Calculated properties

The removal of one surface atom as GeHCl2(g) on Ge(110) bearing one H per top Ge atom, following adsorption of 2.9 HCl per nm² (periodic surface cell, 1.36 nm² in area) was studied in r2SCAN+rVV10 (remark: not checked against measurements; a rebuilt layer, which a real surface needn't reach; an upper bound), where its energy of removal at the most favourable site found, using surface ligands where any are needed equals 2.87 eV.